1. parallel bilayer of MoGe2N4 in AbBcBbA AbBcBbA stacking, sites labeled bottom to top, uppercase for anions and lowercase for cations: rev-vdW-DF2 (remark: not checked against measurements) energy relative to AbBcBbA BcCaCcB stacking 64.76 meV per unit cell, interlayer spacing between the facing atomic planes 3.457 Å